Calculated properties

r²SCAN+rVV10 gives the reaction PH* → P* + H* (decomposition of an adsorbed fragment; the group's H moves to a surface Ge atom that is two bonds from its site) bridging the two atoms of one dimer (Ge and Ge) on otherwise unpassivated Ge(001)-(2×1) (A = 2.56 nm² per surface cell) (remark: other bonds change too; the surface rearranged as it relaxed) an interatomic distance of the newly created H-Ge bond in the reaction product of 1.53 Å.